* YCu2BiO2Se2 (P4mm), Ti substituting for Y, 1 in 4: r2SCAN meta-GGA energy of substitution 2.75 eV
* S$_2$V (#186), $\mathrm{Bi_{V}}$ defect, 1 in 8: rev-vdW-DF2 energy of substitution 4.80 eV
* Cu2ZnSnS4 (I-42m), Pb substituting for Cu, 1 in 10: DFT-LDA (remark: doubtful: it includes the strain energy of another functional's geometry) energy of substitution 1.73 eV
* AsMgNaO$_4$ (#82), $\mathrm{Ge_{As}}$ defect, 1 in 5: r²SCAN+rVV10 energy of substitution 1.88 eV